Simulation summary

According to PBE, Sr2ZrHfS6 (P-3m1) has a D_calc of 4.231 g/cm³, a mean NN distance of 2.674 Å, a lattice constant a of 6.796 Å, a lattice parameter c of 6.254 Å and an average distance from the Hf site to its 6 nearest neighbors of 2.534 Å.

According to PBE, BiNaO2 (C2/c) (-0.75% uniaxial strain along [001]) has a d_max from Bi to its first coordination shell of 2.382 Å and an average transverse strain of 0.251 %.